Crystal  System  Functional  Remark  Result
H-covered Si(110)  reaction GeCl4(g) + H* → GeCl3* + HCl(g) (exchange with a surface group; the two bonds swap partners) at a surface Si atom, 1.25 nm² cell  r2SCAN+rVV10  its k-points omit Γ, so the gap may be too wide  slab HOMO energy vs. vacuum before reaction -5.30 eV; E_LUMO of the slab vs. vacuum (before the step) -3.23 eV; position of the slab's highest filled level on the vacuum scale following the reaction and release of any volatile product -6.01 eV
α-quartz SiO2(0001) with 9.7 geminal silanols per nm², after adsorbing 2.8 HF per nm²  1.44 nm² cell  r2SCAN+rVV10  -  highest occupied state of the slab relative to the vacuum level -7.64 eV; slab E_C relative to the vacuum level -1.83 eV
β-Si₃N₄(0001) with respective NH₂ and NH surface densities of 6.0 and 6.0 nm⁻²  reaction N-SiH2(NEt2)* + NH2 → N-SiH(NEt2)* + NH3 (hydrogen abstraction by a radical; following N-H* + SiH2(NEt2)2 → N-SiH2(NEt2)* + HNEt2; the grafted Si is bonded to one NH of the surface), calculated in a cell of 1.50 square nanometers  r2SCAN+rVV10  -  position of the slab's highest filled level on the vacuum scale following the reaction and release of any volatile product -3.77 eV; lowest unoccupied eigenvalue of the final-state slab (E_vac = 0, any gas-phase product removed) -1.71 eV; Δμ_z per cell (z outward, surface after the step minus surface before, any gaseous product removed) 0.00 e Å
F-covered Ge(100) at 3.1 F atoms/nm², starting from the clean p(2×2) buckled-dimer surface  simulation cell with a 1.28 nm² cross-section parallel to the surface  HSE06//r2SCAN+rVV10  r2SCAN+rVV10 missed its lab check on level shifts  highest occupied state of the slab relative to the vacuum level -6.31 eV; slab E_C relative to the vacuum level -5.38 eV
Si0.5Ge0.5(100)-(2×1), with one H on each dimer atom  etch step (*Ge)(*GeH)(*Si)SiF + HF(g) + H2O(g) → (*Ge)(*GeH)SiF2 + *SiH + H2O(g) (HF breaking the Si-Si back bond, with H2O as the proton's relay), at the Si that starts bonded to F at 1.61, Si at 2.36, Ge at 2.40 and Ge at 2.46 Å, whose 2.36 Å bond breaks, 1.22 nm² cell  r2SCAN+rVV10  its k-points omit Γ, so the gap may be too wide; one random arrangement of the alloy  slab HOMO energy vs. vacuum before the reaction step -5.23 eV; energy of the lowest unoccupied state of the initial slab, referenced to vacuum -3.60 eV; highest occupied orbital energy ε_HOMO of the slab relative to E_vac (post-step, any volatile product removed) -5.37 eV; lowest unoccupied orbital energy ε_LUMO of the slab relative to E_vac (post-step, any volatile product removed) -3.61 eV
bare amorphous Al2O3  1.11 nm² cell  HSE06-D3(BJ)//r2SCAN+rVV10  one patch of a glass that a learned potential made  highest occupied state of the slab relative to the vacuum level -8.03 eV; slab E_C relative to the vacuum level -2.64 eV